First-principles data

We ran vdW-DF-cx on Y6Zn4InGa in C2/m (remark: doubtful: it includes the strain energy of another functional's geometry) and found that its E_form is -0.48 eV per atom. When Sc3Se in Cmcm is calculated with LDA, the E_form is -0.90 eV per atom. We ran LDA on IrNiSi in P42/mmc and found that its E_form is -0.52 eV per atom. When BaSrCaFeO5 in Imm2 is calculated with r2SCAN, the E_form is -2.58 eV per atom.